{"formula": "Mg at the Cu Σ3 (111)[1-10] symmetric tilt GB (fcc)", "case": "one impurity atom per 0.66 nm²", "xc": "RPBE", "remark": "the same calculation in r2SCAN missed its lab check", "impurity segregation energy from substitutional solution in bulk copper, energetically most favourable site (negative if bound) [eV]": 0.00}